Calculated properties

Task: estimate the DFT-HSE06 result for a neutral O vacancy (VO) in KAs4O6Br in P6/mmm, #191 (36-atom cell).
Answer: calculated widest gap near the Fermi level 2.946 eV and calculated gap between filled and empty levels 2.946 eV